Calculated properties

1. low-density a-InGaZnO4 (ρ = 4.75 g/cm³), O atom (bonded to 1 In, 1 Ga and 1 Zn; 3.10 Å from the defect) at an O vacancy holding one H (charge -1; as H on metal; the missing O was bonded to 1 In, 1 Ga and 1 Zn; nearest metals In at 1.7 Å, Zn at 1.8 Å, Ga at 2.3 Å, In at 3.7 Å and In at 4.2 Å): HSE06 on r²SCAN geometries (remark: such values missed their lab check; a learned potential made the glass; metals trap two of the electrons, and in HSE06 such forms are almost never as stable as charge +1) ¹⁷O NMR quadrupolar coupling parameter C_Q -5.40 MHz